Computed values

Calculations on a Ga atom (bonded to 5 O; to 4 O without the defect; 3.43 Å from the defect) at interstitial H (charge -1; as a hydroxyl; nearest metals Zn at 2.4 Å, Zn at 2.5 Å, Ga at 2.6 Å, Zn at 2.7 Å and Ga at 2.9 Å) in a-Ga-Zn-O (cation ratio Ga:Zn = 1:1) with r2SCAN (remark: not checked against measurements; a learned potential made the glass; metals trap two of the electrons; without the cell's charged background, about 0.2 eV higher per unit of positive charge; with the core hole its sign may differ) yield an initial-state Ga 1s binding-energy shift (relative to its element's mean in the defect-free film) of -0.02 eV and an initial-state Ga 1s binding-energy shift (relative to the same atom without the defect) of -0.13 eV.
With r2SCAN, we obtain for a Ga atom (bonded to 5 O; to 4 O without the defect; 3.36 Å from the defect) at an O vacancy holding one H (charge +1; as H on metal; the missing O was bonded to 3 Ga; nearest metals Ga at 1.8 Å, Ga at 2.0 Å, Ga at 2.1 Å, Ga at 3.1 Å and Ga at 3.6 Å) in a-In-Ga-O (cation ratio In:Ga = 1:5) (remark: not checked against measurements; a learned potential made the glass; without the cell's charged background, about 0.2 eV higher per unit of positive charge; with the core hole its sign may differ) an initial-state Ga 1s binding-energy shift (relative to its element's mean in the defect-free film) of 0.10 eV and an initial-state Ga 1s binding-energy shift (relative to the same atom without the defect) of -0.05 eV.
Calculations on a Ga atom (bonded to 4 O; 3.78 Å from the defect) at interstitial H (charge -1; as H on metal; nearest metals Ga at 1.6 Å, Ga at 2.3 Å, Ga at 2.8 Å, Ga at 2.9 Å and Zn at 3.0 Å) in a-Ga-Zn-O (cation ratio Ga:Zn = 5:1) with r2SCAN (remark: not checked against measurements; a learned potential made the glass; usually not the lowest form at this charge; without the cell's charged background, about 0.2 eV higher per unit of positive charge; with the core hole its sign may differ) yield an initial-state Ga 1s binding-energy shift (relative to its element's mean in the defect-free film) of 0.04 eV and an initial-state Ga 1s binding-energy shift (relative to the same atom without the defect) of -0.31 eV.
With r2SCAN, we obtain for a Ga atom (bonded to 4 O; 3.52 Å from the defect) at interstitial H (charge -1; as H on metal; nearest metals Ga at 1.6 Å, Ga at 2.5 Å, Zn at 2.6 Å, Ga at 2.9 Å and Ga at 3.1 Å) in a-Ga-Zn-O (cation ratio Ga:Zn = 2:1) (remark: not checked against measurements; a learned potential made the glass; usually not the lowest form at this charge; without the cell's charged background, about 0.2 eV higher per unit of positive charge; with the core hole its sign may differ) an initial-state Ga 1s binding-energy shift (relative to its element's mean in the defect-free film) of -0.12 eV and an initial-state Ga 1s binding-energy shift (relative to the same atom without the defect) of -0.31 eV.
Calculations on a Ga atom (bonded to 4 O; 2.91 Å from the defect) at an O vacancy (charge 0; the missing O was bonded to 2 In and 1 Ga; nearest metals Ga at 1.4 Å, In at 2.1 Å, In at 2.5 Å, Ga at 2.9 Å and Ga at 3.3 Å) in a-In-Ga-O (cation ratio In:Ga = 1:2) with r2SCAN (remark: not checked against measurements; a learned potential made the glass; with the core hole its sign may differ) yield an initial-state Ga 1s binding-energy shift (relative to its element's mean in the defect-free film) of -0.09 eV and an initial-state Ga 1s binding-energy shift (relative to the same atom without the defect) of 0.12 eV.
Calculations on a Ga atom (bonded to 4 O; 3.62 Å from the defect) at an O vacancy (charge +2; the missing O was bonded to 2 Ga and 1 Zn; nearest metals Ga at 2.3 Å, Zn at 2.4 Å, Ga at 2.6 Å, Ga at 3.5 Å and Ga at 3.6 Å) in amorphous In-Ga-Zn oxide (In:Ga:Zn = 1:4:1) with r2SCAN (remark: not checked against measurements; a learned potential made the glass; without the cell's charged background, about 0.2 eV higher per unit of positive charge; with the core hole its sign may differ) yield an initial-state Ga 1s binding-energy shift (relative to its element's mean in the defect-free film) of 0.37 eV and an initial-state Ga 1s binding-energy shift (relative to the same atom without the defect) of 0.12 eV.